DFT results

Formula & System & Functional & Remark & Energy of the segregated solute minus that of the solute on a substitutional site in bulk Ru [eV] \\
\hline
hcp Ru (11-23)[1-100] symmetric tilt grain boundary containing Ag & Ru substitutional site, 1.7 Å off the boundary plane, 1 solute/0.83 nm² & r2SCAN & this method missed its lab check & -0.44 \\